Computed values

Task: estimate the PET-OMat-S (machine-learned potential) result for FeGaSnZr$_{6}$ (space group P$\bar{6}$, hexagonal).
Answer: Voigt–Reuss–Hill shear modulus 48.19 GPa, aggregate Young's modulus Y (VRH) 124.9 GPa, maximum phonon frequency at Γ (simulation cell) 210.3 cm-1, enthalpy of mixing ΔH$_{mix}$ from the P$\bar{6}$2m end members Zr$_{6}$FeGa$_{2}$ and Zr$_{6}$FeSn$_{2}$ -0.097 meV atom⁻¹, Poisson's ratio ν$_{H}$ in the Hill approximation 0.295 and longitudinal acoustic velocity (polycrystalline average) 4.850 km/s

Task: estimate the r2SCAN+D3(BJ)-ATM result for a phosphorus atom occupying an arsenic lattice site in AsPdRu (space group F$\bar{4}$3m, cubic) (1 in 16).
Answer: ΔE$_{sub}$ -0.8 eV

Task: estimate the HSE06 result for Ga$_{2}$Ir$_{2}$La (space group I4/mmm, tetragonal).
Answer: electronic DOS in a window of about ±0.4 eV centered on the Fermi energy 0.373 states/eV per atom

Q: What does PBEsol give for cubic K2SiF6 (space group Fm-3m) (remark: doubtful)?
A: The harmonic mean of the directional hole effective masses is 5.513 mₑ.

Task: estimate the OFR2 result for a sodium atom occupying a barium lattice site in cubic perovskite BaMoO$_{3}$ (12.5% Na).
Answer: electronic DOS in a window of about ±0.4 eV centered on the Fermi energy 0.368 states/eV per atom

Task: estimate the HISS result for neutral antisite silicon on the molybdenum sublattice (site 1 of 3) in C$_{2}$MoSi (space group P1, triclinic) (24-atom cell).
Answer: electronic DOS in a window of about ±0.4 eV centered on the Fermi energy 0.143 states/eV per atom

Q: What does RS-DDH give for Nb2MoO8 (space group P1)?
A: The calculated largest E$_{g}$ near the Fermi energy is 3.549 eV and the calculated energy gap between occupied and unoccupied states is 3.549 eV.

Q: What does PBEsol give for Cu$_{3}$Ga$_{2}$Y (space group P6$_{3}$/mmc, hexagonal)?
A: The min. optical phonon freq. at Γ (imag. as negative) is 50.84 cm-1.

Task: estimate the r2SCAN result for the (110) Rh$_{2}$V$_{3}$ surface (space group I4/mmm, tetragonal) (8.3 Å film).
Answer: specific surface energy 2.6 J/m²

Task: estimate the r2SCAN result for the (001) Rb$_{2}$Se$_{5}$V surface (space group C2, monoclinic) (14.8 Å film) (remark: not the ground state).
Answer: average nearest-neighbor distance 2.608 angstrom, z$_{max}$ − z$_{min}$ of the slab's atomic positions 13.63 angstrom and minimum interatomic distance 2.229 angstrom

Q: What does r2SCAN give for the (010) CoGeZr$_{2}$ surface (space group P2$_{1}$/m, monoclinic) (11.2 Å film)?
A: The electronic DOS in a window of about ±0.2 eV centered on the Fermi energy is 0.798 states/eV per atom.

Task: estimate the rev-vdW-DF2 result for a 2D form of AsNi$_{5}$Te$_{2}$ (space group I4/mmm, tetragonal) (2 layers).
Answer: electron work function 4.3 eV